Simulation summary

* CoAuSn2 in P-3m1: PBEsol bulk elastic modulus 121 GPa
* Co4FeMn5 in #123, (110) surface plane, 4.0 Å thin film: r²SCAN E_surf 2.1 J/m²
* TaLaBa2O6 in #148, Ir substituting for Ta, 1 of 4 replaced: GW (G₀W₀@HSE06) theoretical widest band gap in the vicinity of the Fermi level 2.255 eV, theoretical HOMO-LUMO gap 1.771 eV
* Al3IrCa3Si2 in #189, (10-10) surface plane, 17.8 Å thin film: HISS+SOC (remark: doubtful: it includes the strain energy of another functional's geometry) E_surf 1.1 J/m²